First-principles data

Formula & Case & Theory & Remark & Result \\
\hline
the transition state of the gas-phase reaction Hf(N(CH3)2)3Cp + cyclo[OSiH2OSiH2] → Hf(OSiH2OSiH2N(CH3)2)(N(CH3)2)2Cp & singlet path, step 2 of 2; second reactant: a molecular model of a siloxane ring of two Si; surface modeled: silica & ωB97X-D3(BJ) & - & absolute frequency of the imaginary mode 108 cm-1; Hirshfeld fragment charge (first reactant) 0.22 e \\
the gas-phase dissociation InH(OH) → InH + OH & - & ωB97M-V//ωB97X-D3(BJ) & not checked against measurements & 0 K bond dissociation energy 2.41 eV \\